Calculated properties

With r2SCANh, we obtain for La4Ti5Si4O22 (C2/m) a net moment of 0.06 μB/atom. With r2SCAN meta-GGA, we obtain for MnTe8S6O29(SO3) (P1) (remark: the magnetic order is undecided) a net moment of 0.06 μB/atom. Calculations on iron(II) orthogermanate (Pnma) with r2SCAN+U yield a net moment of 0.00 μB/atom. Calculations on (H3O)4HfRuF12 (P-1) with r2SCAN+rVV10 (remark: the magnetic order is undecided) yield a net moment of 0.07 μB/atom.